hybrid DFT (HSE06) run on face-centered tetragonal indium finished: density of states within about 0.2 eV of the Fermi energy = 0.368 states/eV per atom, avg. Fermi velocity vF = 18.20 10⁵ m/s
hybrid DFT (HSE06) run on TiCoSi [#189] finished: density of states within about 0.2 eV of the Fermi energy = 0.318 states/eV per atom
AM05 run on CrAu5 [#10] (remark: not the ground state) finished: density of states within about 0.2 eV of the Fermi energy = 0.384 states/eV per atom, spin polarisation of the electronic states near the Fermi level = 4.15 %, maximum local spin moment = 3.873 μB
DFT (r2SCAN) run on ordered Sn0.375Si0.125Ge0.5 [#38], +1% (100) biaxial strain finished: density of states within about 0.2 eV of the Fermi energy = 0.055 states/eV per atom, E_strain = 2.138 meV/atom, average in-plane stress (σxx + σyy)/2 (tensile > 0) = 1.214 GPa
rev-vdW-DF2 run on ZrIr7 [#225] finished: density of states within about 0.2 eV of the Fermi energy = 0.737 states/eV per atom
hybrid DFT (HSE06) run on Ba2P [#141] finished: density of states within about 0.2 eV of the Fermi energy = 0.565 states/eV per atom, Hill-averaged shear modulus GH = 10.83 GPa, VRH Young's modulus = 27.24 GPa, elastic stiffness coefficient c11 = 49.39 GPa, elastic stiffness coefficient c12 = 11.08 GPa, elastic stiffness coefficient c13 = 10.57 GPa
r²SCAN+SOC run on Ba2MgIn3 [#8], -1.5% (001) biaxial strain finished: density of states within about 0.2 eV of the Fermi energy = 0.476 states/eV per atom
HISS run on CaPtSiGe2 [#107], +2.4% biaxial (110) strain at constant perpendicular cell length finished: density of states within about 0.2 eV of the Fermi energy = 0.248 states/eV per atom, E_strain = 15.21 meV/atom, average in-plane stress (σxx + σyy)/2 (tensile > 0) = 5.124 GPa